Computed values

Calculations on MgSiO3 (space group Pbca) with r2SCAN shifted to the HSE06 gap yield an energy at which direct absorption first reaches 1 per micrometre of 7.19 eV, a calculated energy difference ΔE (absorption onset minus band gap) of 0.42 eV, an energy at which direct absorption first reaches 10 per micrometre of 8.21 eV, an absorption coefficient at 589 nm from direct transitions of 0.00 per μm and a photovoltaic efficiency limit of a 0.5 μm film from direct optical transitions of 0.0 %.
With r2SCAN+rVV10 shifted to the HSE06 gap, we obtain for C26H38N6Ni (space group C2/m) an energy at which direct absorption first reaches 1 per micrometre of 5.20 eV, a calculated energy difference ΔE (absorption onset minus band gap) of 0.04 eV, an energy at which direct absorption first reaches 10 per micrometre of 5.25 eV, an absorption coefficient at 589 nm from direct transitions of 0.00 per μm and a photovoltaic efficiency limit of a 0.5 μm film from direct optical transitions of 0.0 %.
With r2SCAN+rVV10 shifted to the HSE06 gap, we obtain for Cu2GeF8 (space group C2/m) an energy at which direct absorption first reaches 1 per micrometre of 5.10 eV, a calculated energy difference ΔE (absorption onset minus band gap) of 0.09 eV, an energy at which direct absorption first reaches 10 per micrometre of 5.89 eV, an absorption coefficient at 589 nm from direct transitions of 0.00 per μm and a photovoltaic efficiency limit of a 0.5 μm film from direct optical transitions of 0.0 %.
Calculations on Ca3NBr3 (space group P2_1/m) with r2SCAN+rVV10 shifted to the HSE06 gap yield an energy at which direct absorption first reaches 1 per micrometre of 3.76 eV, a calculated energy difference ΔE (absorption onset minus band gap) of 0.03 eV, an energy at which direct absorption first reaches 10 per micrometre of 4.05 eV, an absorption coefficient at 589 nm from direct transitions of 0.00 per μm and a photovoltaic efficiency limit of a 0.5 μm film from direct optical transitions of 0.4 %.
With r2SCAN+rVV10 shifted to the HSE06 gap, we obtain for Rb3GdI6 (space group C2) an energy at which direct absorption first reaches 1 per micrometre of 4.46 eV, a calculated energy difference ΔE (absorption onset minus band gap) of 0.11 eV, an energy at which direct absorption first reaches 10 per micrometre of 5.51 eV, an absorption coefficient at 589 nm from direct transitions of 0.00 per μm and a photovoltaic efficiency limit of a 0.5 μm film from direct optical transitions of 0.0 %.
Calculations on C6H21BN3P (space group Cc) with r2SCAN+rVV10 shifted to the HSE06 gap yield an energy at which direct absorption first reaches 1 per micrometre of 6.50 eV, a calculated energy difference ΔE (absorption onset minus band gap) of 0.33 eV, an energy at which direct absorption first reaches 10 per micrometre of 7.01 eV, an absorption coefficient at 589 nm from direct transitions of 0.00 per μm and a photovoltaic efficiency limit of a 0.5 μm film from direct optical transitions of 0.0 %.
Calculations on Li2PbNpO6 (space group R3) with r2SCAN shifted to the HSE06 gap yield an energy at which direct absorption first reaches 1 per micrometre of 3.78 eV, a calculated energy difference ΔE (absorption onset minus band gap) of 1.14 eV, an energy at which direct absorption first reaches 10 per micrometre of 4.28 eV, an absorption coefficient at 589 nm from direct transitions of 0.00 per μm and a photovoltaic efficiency limit of a 0.5 μm film from direct optical transitions of 0.4 %.
Calculations on NaLiZn2Cl6 (space group C2/c) with r2SCAN+rVV10 shifted to the HSE06 gap yield an energy at which direct absorption first reaches 1 per micrometre of 5.70 eV, a calculated energy difference ΔE (absorption onset minus band gap) of 0.10 eV, an energy at which direct absorption first reaches 10 per micrometre of 6.48 eV, an absorption coefficient at 589 nm from direct transitions of 0.00 per μm and a photovoltaic efficiency limit of a 0.5 μm film from direct optical transitions of 0.0 %.
With r2SCAN+U shifted to the HSE06 gap, we obtain for MgCrSi2O6 (space group C2/c) an energy at which direct absorption first reaches 1 per micrometre of 3.85 eV, a calculated energy difference ΔE (absorption onset minus band gap) of 0.23 eV, an energy at which direct absorption first reaches 10 per micrometre of 7.09 eV, an absorption coefficient at 589 nm from direct transitions of 0.00 per μm and a photovoltaic efficiency limit of a 0.5 μm film from direct optical transitions of 0.2 %.
With r2SCAN+rVV10 shifted to the HSE06 gap, we obtain for Cs2TiCl2F4 (space group C2/m) an energy at which direct absorption first reaches 1 per micrometre of 4.91 eV, a calculated energy difference ΔE (absorption onset minus band gap) of 0.06 eV, an energy at which direct absorption first reaches 10 per micrometre of 4.98 eV, an absorption coefficient at 589 nm from direct transitions of 0.00 per μm and a photovoltaic efficiency limit of a 0.5 μm film from direct optical transitions of 0.0 %.
Calculations on C2H8N10O4 (space group P2_1/c) with r2SCAN+rVV10 shifted to the HSE06 gap yield an energy at which direct absorption first reaches 1 per micrometre of 4.85 eV, a calculated energy difference ΔE (absorption onset minus band gap) of 0.08 eV, an energy at which direct absorption first reaches 10 per micrometre of 4.88 eV, an absorption coefficient at 589 nm from direct transitions of 0.00 per μm and a photovoltaic efficiency limit of a 0.5 μm film from direct optical transitions of 0.0 %.
Calculations on CsLiMgS2 (space group C2/m) with r2SCAN+rVV10 shifted to the HSE06 gap yield an energy at which direct absorption first reaches 1 per micrometre of 4.37 eV, a calculated energy difference ΔE (absorption onset minus band gap) of 0.07 eV, an energy at which direct absorption first reaches 10 per micrometre of 5.07 eV, an absorption coefficient at 589 nm from direct transitions of 0.00 per μm and a photovoltaic efficiency limit of a 0.5 μm film from direct optical transitions of 0.0 %.